{"formula": "LiYPt2Ge2", "sg": "P-3m1", "xc": "r2SCAN", "spectral reflectance R(λ) at 450 nm [%]": 37, "spectral reflectance R(λ) at 550 nm [%]": 53, "spectral reflectance R(λ) at 633 nm [%]": 65, "spectral reflectance R(λ) at 650 nm [%]": 66}
{"formula": "YFe2Al", "sg": "Pmma", "xc": "r2SCAN", "spectral reflectance R(λ) at 450 nm [%]": 52, "spectral reflectance R(λ) at 550 nm [%]": 52, "spectral reflectance R(λ) at 633 nm [%]": 53, "spectral reflectance R(λ) at 650 nm [%]": 54}